| Compound | Case | Functional | Remark | Core-level In 3d binding-energy shift (relative to its element's mean in the defect-free film) [eV] |
|---|---|---|---|---|
| non-crystalline InGaZnO₄ formed by cooling at 3 kelvin per picosecond | In atom (neighbours O at 2.00, 2.05 and 2.27 Å; H at 1.81 Å; nearest metal Zn at 3.25 Å; 1.81 Å from the defect) at an O vacancy holding two H (charge 0; as two H on metals; the missing O was bonded to 2 In and 1 Zn; nearest metals In at 2.0 Å, In at 2.1 Å, Zn at 2.2 Å, Ga at 2.9 Å and Zn at 3.3 Å) | HSE06 ΔSCF on r2SCAN geometries | not checked against measurements; a learned potential made the glass | 0.51 |